DFT results

With DFT (r2SCAN), we obtain for Cr1 Mg1 N8 Sc3 Zr3 (#166) an energy relative to competing phases of 26 meV atom⁻¹ and a N(EF) of 0.15 per eV per atom.
Calculations on F7 P1 Si1 (#1) with r2SCAN+rVV10 yield an energy relative to competing phases of 17 meV atom⁻¹.
With hybrid DFT (HSE06), we obtain for Al1 Ir1 O6 Te1 (#102) (remark: with spin-orbit coupling) an energy relative to competing phases of 41 meV atom⁻¹.
Calculations on rock-salt SnSe (#225) with r2SCAN+rVV10 (remark: with spin-orbit coupling) yield an energy relative to competing phases of 41 meV atom⁻¹.
Calculations on Bi2 Hf4 Ir1 Nb1 (#140) with r2SCAN+rVV10 (remark: with spin-orbit coupling) yield an energy relative to competing phases of 31 meV atom⁻¹.
With r2SCAN+rVV10, we obtain for Al2 Hg1 S2 (#187) (remark: with spin-orbit coupling) an energy relative to competing phases of 84 meV atom⁻¹.
Calculations on K8 Mo7 O24 Ta1 (#123) with DFT (r2SCAN) yield an energy relative to competing phases of 6 meV atom⁻¹ and a N(EF) of 0.22 per eV per atom.
With r2SCAN+rVV10, we obtain for As1 Cs1 Se4 Sr1 (#62) an energy relative to competing phases of -4 meV atom⁻¹.
With DFT (r2SCAN), we obtain for Hf1 O4 Ti1 (#15) an energy relative to competing phases of 6 meV atom⁻¹.
With DFT (r2SCAN), we obtain for Hf3 O12 Pb4 Ti1 (#6) (remark: with spin-orbit coupling) an energy relative to competing phases of 31 meV atom⁻¹.
Calculations on Fe2Pt2O7 (P-1) with r2SCAN+U yield an energy relative to competing phases of 16 meV atom⁻¹.
Calculations on Ta2In2CS2 (R-3m) with vdW-DF3-opt2 yield an energy relative to competing phases of 4 meV atom⁻¹ and a N(EF) of 0.34 per eV per atom.
Calculations on Al1 Hg1 Sb1 Te1 (#25) with DFT (r2SCAN) yield an energy relative to competing phases of 68 meV atom⁻¹.
With DFT (r2SCAN), we obtain for Er2MoO6 (P2/c) an energy relative to competing phases of -34 meV atom⁻¹.
With r2SCAN+rVV10, we obtain for Ir1 Rh1 Se3 (#148) an energy relative to competing phases of 30 meV atom⁻¹.
With r2SCAN+rVV10, we obtain for As5 Bi2 Rb3 (#76) (remark: with spin-orbit coupling) an energy relative to competing phases of 69 meV atom⁻¹.